Calculations on the reaction Mo(NMe2)4 → Mo(NMe2)3* + NMe2* (Mo(NMe2)4 = tetrakis(dimethylamido)molybdenum) at a full inhibitor layer of aniline (bound by aniline → C6H6N* + ½ H2; 2.7 per nm²), less one molecule per cell, on W (110), bare (cell footprint 1.48 nm²) with optB88-vdW//r²SCAN+rVV10 (remark: not checked against measurements; a higher saddle may lie on the way) yield a transition-state energy referenced to the reactants at infinite separation of 0.54 eV and a change in transition-state energy due to the inhibitor (inhibited − uninhibited, most favorable site on each) of 4.71 eV. Calculations on the reaction HfCpCl3 → Hf(C5H5)Cl2* + Cl* (HfCpCl3 = trichloro(cyclopentadienyl)hafnium) at a full inhibitor layer of acetic acid (bound by AcOH → C2H3O2* + ½ H2; 6.7 per nm²), less one molecule per cell, on Cu (111), bare (cell footprint 1.48 nm²) with optB88-vdW//r²SCAN+rVV10 (remark: not checked against measurements; the inhibitors move aside, over an unknown barrier; the top may be a constrained point on the way into the layer) yield a transition-state energy referenced to the reactants at infinite separation of -0.83 eV and a change in transition-state energy due to the inhibitor (inhibited − uninhibited, most favorable site on each) of -0.19 eV. With rev-vdW-DF2//r²SCAN+rVV10, we obtain for the reaction HfCl4 → HfCl3* + Cl* at a full inhibitor layer of acetone (bound by acetone → C3H5O* + ½ H2; 4.4 per nm²) on Ru (0001), bare (cell footprint 1.57 nm²) (remark: not checked against measurements; from a constrained structure, not a true saddle; the inhibitors move aside, over an unknown barrier; the top may be a constrained point on the way into the layer) a transition-state energy referenced to the reactants at infinite separation of -0.47 eV and a change in transition-state energy due to the inhibitor (inhibited − uninhibited, most favorable site on each) of 1.86 eV. Calculations on the reaction MoO2Cl2 → MoO2Cl* + Cl* at a full inhibitor layer of acetylacetone (enol) (bound by Hacac + OH* → C5H7O2* + H2O; 2.8 per nm²) on wurtzite CoO(0001) with 5.7 bridging OH per nm² (a model of cobalt's native oxide) (1.40 nm² cell) with r²SCAN+rVV10 (remark: not checked against measurements; a lower path may exist; from a constrained structure, not a true saddle; its electronic state is in doubt; the top may be a constrained point on the way into the layer) yield a transition-state energy referenced to the reactants at infinite separation of -0.76 eV and a change in transition-state energy due to the inhibitor (inhibited − uninhibited, most favorable site on each) of 1.72 eV.